formula	space group	system	functional	mean density of states in a window of roughly ±0.4 eV centred on EF [states/eV per atom]
Ca2CuPd2	Immm	-	MS-PBEl	0.350
Cu2LaZn2	I4/mmm	Pt_Cu center, substitution level 1/10	optB88-vdW	0.607